Computed values

DFT (r2SCAN) predicts that a Ga atom (bonded to 4 O; 3.68 Å from the defect) at an O vacancy holding one H (charge -1; as H on metal; the missing O was bonded to 2 In and 1 Zn; nearest metals In at 1.6 Å, In at 1.8 Å, Zn at 2.2 Å, Zn at 2.6 Å and In at 3.4 Å) in amorphous InGaZnO4 of low density (5.24 g/cm³) (remark: not checked against measurements; a learned potential made the glass; metals trap two of the electrons, and in HSE06 such forms are almost never as stable as charge +1; without the cell's charged background, about 0.2 eV higher per unit of positive charge; with the core hole its sign may differ) has an initial-state Ga 1s core-level binding energy shift relative to the Ga average in the defect-free film of -0.24 eV and an initial-state ΔBE(Ga 1s) vs. the same atom without the defect of 0.00 eV.